DFT results

When Ca2AgAl7 (P-4m2) is calculated with r²SCAN, the DOS near EF (about ±0.2 eV) is 0.177 states/eV per atom.
We ran r²SCAN on ordered Al₁.₅Ga₀.₅CO (Fmm2) (under uniaxial strain of +0.8% in the [010] direction) and found that its calculated minimum direct band gap is 1.737 eV.